Crystal & Case & Method & Length of the Ir–N bond that is cleaved in the reaction [Å] & Mayer bond index of the Ir-N bond that the reaction cleaves & Length of the H–O bond that is cleaved in the reaction [Å] & Mayer bond index of the H-O bond that the reaction cleaves & Separation of the iridium and oxygen atoms between which the reaction forms a bond [Å] & MBO(Ir–O) for the bond formed during the reaction \\
\hline
reactant complex of the gas-phase protolysis Ir(Me-amd)(CO)2 + HCOOH → Ir(HCOO)(CO)2 + HMe-amd & singlet; HMe-amd: N,N'-dimethylacetamidine, Me-amd: N,N'-dimethylacetamidinate & ωB97X-D3(BJ) & 2.07 & 1.07 & 1.00 & 0.80 & 3.27 & 0.00 \\